Calculated properties

With PBEsol on HSE06 geometries, we obtain for a substitutional Ga impurity next to a substitutional Ga impurity in diamond cubic silicon (charge -1, spin 1/2, about D3d symmetry, nucleus: Si with 4 Si at 2.35 to 2.36 Å, 7.61 Å from the atom with the most spin, mean of 6 alike) a local spin population from Voronoi analysis of 0.008 electrons.
With DD-PBE0 on HSE06 geometries, we obtain for Zn replacing Si in sinoite (disilicon dinitride oxide) (charge +1, spin 3/2, about C1 symmetry, nucleus: Si with 1 O at 1.61 Å and 3 N at 1.70 to 1.74 Å, 1.74 Å from the atom with the most spin, mean of 3 alike) (remark: not fully relaxed) a local spin population from Voronoi analysis of -0.001 electrons.
With PBEsol on HSE06 geometries, we obtain for F on C's site next to P on Si's site in 4H-SiC [P63mc] (4H polytype, charge +1, spin 1/2, on the hexagonal site of Si and the quasi-cubic site of C, about C1 symmetry, nucleus: Si with 4 C at 1.88 to 1.89 Å, 2.94 Å from the atom with the most spin) a local spin population from Voronoi analysis of 0.028 electrons.
With r²SCAN on HSE06 geometries, we obtain for N replacing O next to N replacing O in monoclinic hafnia (charge +1, spin 1/2, on the O site with 3 Hf at a mean 2.08 Å and the O site with 3 Hf at a mean 2.08 Å, about C1 symmetry, nucleus: Hf with 6 O at 2.04 to 2.26 Å and 1 N at 2.19 Å, 3.04 Å from the atom with the most spin) a local spin population from Voronoi analysis of 0.037 electrons.
With r²SCAN on HSE06 geometries, we obtain for Ti replacing Si in beta-silicon nitride (charge -2, spin 1, about Cs symmetry, nucleus: Si with 4 N at 1.64 to 1.74 Å, 3.17 Å from the atom with the most spin) a local spin population from Voronoi analysis of 0.012 electrons.
With r²SCAN on HSE06 geometries, we obtain for interstitial Zr in monoclinic ZrO2 [P21/c] (charge -1, spin 1/2, about C1 symmetry, nucleus: Zr with 7 O at 2.04 to 2.34 Å, 4.19 Å from the atom with the most spin) a local spin population from Voronoi analysis of -0.046 electrons.
Calculations on Pt on Si's site in α-quartz SiO2 [P3221] (charge 0, spin 1, about C2 symmetry, nucleus: Si with 4 O at 1.60 to 1.62 Å, 3.3 Å from the atom with the most spin, mean of 2 alike) with DD-PBE0 on HSE06 geometries yield a local spin population from Voronoi analysis of 0.003 electrons.